Within rev-vdW-DF2, ordered Bi2Se0.25S1.25Te1.5 in #6 is found to have a mean distance from Se to its 3 nearest neighbours of 2.899 Å and a mean distance from S to its 3 nearest neighbours of 2.955 Å.
Within DFT-r2SCAN, InCu2BaSe2S2 in #42 is found to have a mean distance from Se to its 3 nearest neighbours of 2.516 Å.
Within r2SCAN+rVV10, Hf2VSe2S4 in #12 is found to have a mean distance from Se to its 3 nearest neighbours of 2.622 Å and a mean distance from S to its 3 nearest neighbours of 2.488 Å.
Within r2SCAN+D3(BJ), Hf2TaS4Se2 in #8 is found to have a mean distance from Se to its 3 nearest neighbours of 2.661 Å.